Simulation summary

CeNiMg₃Al (Cmcm); MACE-MPA-0 (machine-learned potential); enthalpy of formation: -0.13 eV/atom
Mn₁₂Sn₅ (R32), on the lattice of Mn12Ge5; DFT (PBEsol); average nearest-neighbour interatomic distance: 2.376 angstrom; average distance from the Sn site to its first coordination shell: 2.575 angstrom